Simulation summary

Q: What does hybrid DFT (HSE06) give for F on O's site in amorphous In-Ga-Zn oxide (In:Ga:Zn = 1:4:1) (at an O site originally bonded to Ga at 1.81 Å, Ga at 1.93 Å, Ga at 1.94 Å) (remark: a learned potential made the glass; not checked against measurements; one site in one model)?
A: The Fermi level, counted upwards from the conduction band minimum, at which the ion takes two electrons and parts into a neutral O vacancy and a distant ion (charge +1) is 0.20 eV.

Task: estimate the optB88-vdW//rev-vdW-DF2 result for CCCHCHCC adsorbed on the Rh (100) facet (remark: the same calculation in rev-vdW-DF2 missed its lab check).
Answer: formation energy (against CH4(g) and H2(g)) 6.21 eV

Task: estimate the r2SCAN+rVV10 result for SiH$_{2}$I$_{2}$ adsorbed on the clean GaN(10$\bar{1}$0) surface (molecular adsorption, coverage 1.01 nm⁻²) (remark: at best metastable, as a reacted form is lower in r2SCAN+rVV10).
Answer: net Bader charge on the adsorbate 0.15 e and vacuum level shift on adsorption -1.06 eV

Q: What does HSE06 on r2SCAN+rVV10 geometries give for tetragonal (P42/nmc) Hf0.5Zr0.5O2 with Y on 3.12% of the cation sites and H on 1.56% of the anion sites (stress-free, one quasi-random Zr16Hf15YO63H cell) (remark: not checked against measurements)?
A: The computed band gap (counting any defect levels) is 5.71 eV.

Task: estimate the LAK on r2SCAN geometries result for the nearest metal to an H on metal at interstitial H (charge -1) in a-InZnO (In:Zn = 1:1) (remark: such values missed their lab check, which had only other elements; a learned potential made the glass; some sites aren't minima in HSE06; some sites include a lasting rearrangement of the glass; most sites probably have a lower form).
Answer: size of the quadrupole coupling C_Q of ¹¹⁵In (mean over 11 sites where that is In) 251 MHz, size of the quadrupole coupling C_Q of ¹¹⁵In (lowest of 11 sites where that is In) 147 MHz, size of the quadrupole coupling C_Q of ¹¹⁵In (highest of 11 sites where that is In) 413 MHz, scatter (1σ) of the size of the quadrupole coupling C_Q of ¹¹⁵In (over 11 sites where that is In) 85 MHz, size of the quadrupole coupling C_Q of ¹¹⁵In (mean over the 5 sites where it's bonded to 4 O and 1 H) 243 MHz and size of the quadrupole coupling C_Q of ¹¹⁵In (mean over the 5 sites where it's bonded to 5 O and 1 H) 279 MHz

Q: What does DFT (PBEsol) give for N diffusion along the coincidence interface of Cu(111) with Ta-terminated trigonal Ta2N(0001) (13:9 supercell match, relative rotation 13.9°, with the strain (-1.2% and -1.2%) applied to Ta$_{2}$N) (remark: the same calculation in r2SCAN missed its lab check; an idealized interface; some host atoms leave their sites in the lowest form)?
A: The energy of the interstitial N above the most stable state of N there is 0.00 eV.

Task: estimate the r2SCAN on HSE06 geometries result for interstitial Ca in elemental silicon (Si) (charge 0, spin 1, about C3v symmetry, nucleus: Si with 4 Si at 2.34 to 2.36 Å, 4.56 Å from the atom with the most spin, mean of 6 alike) (remark: probably depends on the cell's size; rough, as it's sensitive to the k-mesh; the isotropic part lacks core polarization).
Answer: isotropic ²⁹Si hyperfine coupling a -16.0 MHz and axial ²⁹Si hyperfine coupling b (A∥ = a + 2b) 0.11 MHz

Q: What does r2SCAN+rVV10//rev-vdW-DF2 give for the dissociation of adsorbed SiH$_{2}$ into adsorbed SiH and H on the Si/Ti-terminated Ti$_{5}$Si$_{3}$(0001) surface (remark: the same calculation in rev-vdW-DF2 missed its lab check; run without spin, with rev-vdW-DF2's change with spin added; the program warned about an electronic state; the barrier may be too low, as DFT didn't follow the whole path)?
A: The activation barrier from the adsorbed reactant is 0.35 eV.

Q: What does transition-state theory with Eckart tunneling on r2SCAN-D4//ωB97X-D3(BJ) give for the bimolecular gas-phase exchange WBr5 + BCl3 → WBr4Cl + BBrCl2 (remark: not checked against measurements; strong spin-orbit coupling is left out)?
A: The log10 of the rate constant in cm³ molecule⁻¹ s⁻¹ (100 °C, high-pressure limit) is -18.5, the log10 of the rate constant in cm³ molecule⁻¹ s⁻¹ (200 °C, high-pressure limit) is -17.9, the log10 of the rate constant in cm³ molecule⁻¹ s⁻¹ (300 °C, high-pressure limit) is -17.5 and the log10 of the rate constant in cm³ molecule⁻¹ s⁻¹ (400 °C, high-pressure limit) is -17.2.

Q: What does DFT (r2SCAN) give for an O atom (bonded to 2 Ga; to 3 Ga without the defect; 3.72 Å from the defect) at an O vacancy (charge +2; the missing O was bonded to 3 Ga; nearest metals Ga at 2.0 Å, Ga at 2.2 Å, Ga at 2.2 Å, Ga at 3.1 Å and Ga at 3.6 Å) in a-GaZnO (Ga:Zn = 5:1) (remark: such values missed their lab check; a learned potential made the glass; the sign means little, as η is near 1)?
A: The quadrupole coupling C_Q of ¹⁷O is 4.93 MHz and the field-gradient asymmetry η is 0.91.

Task: estimate the optB86b-vdW on r2SCAN geometries result for vacancy-assisted Zr migration in AlIr (space group Pm$\bar{3}$m) (on the Al sublattice, in a pair with one Al vacancy) (remark: not checked against measurements).
Answer: solute-vacancy binding energy (positive if they attract) 0.12 eV

Q: What does hybrid DFT (HSE06) give for P on Si's site next to Sc on Si's site in 4H-SiC (space group P63mc) (4H polytype, charge +1, spin 1/2, on the quasi-cubic site of Si and the quasi-cubic site of Si, about C1 symmetry, nucleus: Sc with 5 C at 2.09 to 2.93 Å, part of the defect, 2.15 Å from the atom with the most spin) (remark: transition-metal guests' couplings missed their lab check; rough, as it's sensitive to the k-mesh)?
A: The principal ⁴⁵Sc hyperfine value (smallest in size) is 0.79 MHz, the principal ⁴⁵Sc hyperfine value (middle in size) is -7.69 MHz, the principal ⁴⁵Sc hyperfine value (largest in size) is 92.5 MHz and the core-polarization part of the isotropic ⁴⁵Sc hyperfine coupling is -16.3 MHz.